Task: estimate the optB88-vdW//rev-vdW-DF2 result for the decomposition of HCOOH* into COOH* and H* over Ir(211) with MeCp preadsorbed at 1.6 × 10¹⁴ cm⁻² (cell cross-section 1.82 nm^2) (remark: the same calculation in rev-vdW-DF2 missed its lab check on clean surfaces' barriers).
Answer: reaction barrier measured from the adsorbed reactant 0.20 eV and reverse reaction barrier with respect to separately adsorbed products 1.18 eV

Task: estimate the PBEsol on r²SCAN geometries result for the recoil ejection of MoCl from the surface of monolayer of MoS2, then modified (S replaced by Cl: 8.6 per nm²) (kick along the outward normal to the group MoCl as a whole with ligands that it shared with its neighbours, which has 3 Mo-S, 2 Mo-Cl and 2 Cl-Mo bonds to the surface and whose Mo lies 1.97 Å below the highest atom, 1.40 nm² cell at 0 K) (remark: not checked against measurements).
Answer: unrelaxed binding energy of MoCl (cost of removal as a neutral unit, all atoms fixed) 10.57 eV

Task: estimate the B3LYP-D4/C-PCM result for the first transition state in the aqueous cleavage of the Ga-O bond of Ga(OH)2(H2O)-OSn(OH)3 (a cluster model of an oxide of In, Ga, Zn or Sn, such as IGZO or ITO) by HF with H3O⁺ (3 further explicit waters, etchant at 1 mol/L, its parts already together, a path on which the metal first binds the new group; at this point: Ga-F forms and 2 H transfers).
Answer: Ga-O bond distance (bond to the leaving group) 1.983 angstrom, absolute value of the imaginary frequency 92 cm^-1, internuclear distance of the nascent Ga–F bond 2.496 angstrom and angle between the forming bond and the leaving-group bond 81 deg

Task: estimate the rev-vdW-DF2 result for an ordered monolayer of the carboxylic acid C5H10O2 (R-COOH → RCOO* + H*, R = butyl, H* on a surface anion) on bare tetragonal SrTiO3(001), SrO-ended (surface density 3.3 molecules per nm², 1 in each cell).
Answer: tail gauche bond count 0 per cell, average number of molecule–surface bonds 4 per molecule and bond length ⟨r(O_mol–Sr_surf)⟩ 2.69 angstrom

Task: estimate the LAK on r²SCAN geometries result for an O atom (bonded to 1 In, 2 Ga and 1 Zn; to 2 Ga and 1 Zn without the defect; 3.17 Å from the defect) at an O vacancy holding one H (charge -1; as H on metal; the missing O was bonded to 2 In and 1 Zn; nearest metals In at 1.5 Å, In at 1.8 Å, Zn at 2.1 Å, Ga at 3.3 Å and Zn at 3.5 Å) in a-InGaZnO4 at a low density of 5.24 g/cm³ (remark: such values missed their lab check; a learned potential made the glass; it may ionize in a larger cell; metals trap two of the electrons, and in HSE06 such forms are almost never as stable as charge +1).
Answer: ¹⁷O NMR quadrupolar coupling parameter C_Q 3.62 MHz

Task: estimate the GGA-PBEsol result for vacancy-mediated vanadium diffusion on the niobium sublattice in bcc Nb (path: the lowest for long-range travel) (remark: an unconfirmed saddle; this method missed its lab check).
Answer: migration volume (positive if pressure raises the barrier) 1.3 Å³

Q: What does PBEsol on rescaled r²SCAN geometries give for an additional Br atom in a-Ti37Al27C36 (in one cell, at the highest saddle of the easiest endless path, with nearby atoms Al 2.44, Al 2.53, Ti 2.55, Ti 2.56, Ti 2.86, Ti 3.25 Å away, without zero-point energy) (remark: not checked against measurements; the chain of hops may not join up in DFT; for H in metallic glasses such barriers are mostly above the measured ones; a learned potential made the glass)?
A: The E_a,perm (per atom, vs. Br2 gas) is 2.43 eV.

Q: What does ωB97M-V//ωB97X-D3(BJ) give for the gas-phase reaction Mo(MeCp)(CO)(NO) + SiH3NHSiH3 → MoH(N(SiH3)2)(MeCp)(CO)(NO) (second reactant: a molecular model of an imide bridge; surface modeled: silicon nitride)?
A: The quantum tunnelling correction factor at 100 °C from the Eckart model for the highest transition state is 1, the quantum tunnelling correction factor at 200 °C from the Eckart model for the highest transition state is 1, the quantum tunnelling correction factor at 300 °C from the Eckart model for the highest transition state is 1 and the quantum tunnelling correction factor at 400 °C from the Eckart model for the highest transition state is 1.

Q: What does PBEsol on HSE06 geometries give for Rh on Si's site in 4H-SiC in P63mc (4H polytype, charge 0, spin 1/2, on the hexagonal site of Si, about Cs symmetry, nucleus: Si with 4 C at 1.84 to 1.89 Å, 3.12 Å from the atom with the most spin, mean of 2 alike)?
A: The local spin population from Voronoi analysis is 0.013 electrons.

Q: What does GGA-PBEsol give for the band of the Si-O stretch of OH bonded to Si (mixed with the motion of the slab's own bonds; the higher in wavenumber of 2 such; one mode per cell) at the reacting site before the step O-HfCl3* + H2O → O-HfCl2(OH)* + HCl (earlier: HfCl4 binds at O-H and loses Cl as HCl) on OH-terminated α-cristobalite SiO2(101) with 4.9 single Si-OH groups per nm² (supercell cross-section 1.6 nm²)?
A: The average length of the stretching bonds is 1.619 angstrom.

Task: estimate the PBEsol ΔSCF on r²SCAN geometries result for interstitial Be in wurtzite GaN in P63mc (charge +2, atom: Be with 3 N at 1.68 Å and 6 Ga at 2.26 to 2.60 Å, part of the defect) (remark: such values missed their lab check, which had only other elements).
Answer: Be 1s core-level shift with respect to Be_Ga in the -1 charge state 2.67 eV

Q: What does HSE06-D3(BJ)//r²SCAN+rVV10 give for the etch step (*O)(*Si)(*SiH)SiH + HCl(g) → (*O)(*SiH)SiHCl + *SiH (HCl breaking the Si-Si back bond; O inserted in one of its back bonds) on Si(100)-(2×1), with one H on each dimer atom (1.18 nm² cell) (remark: r2SCAN+rVV10 missed its lab check on barriers)?
A: The activation energy E_a with respect to the adsorbed reactant state is 1.74 eV.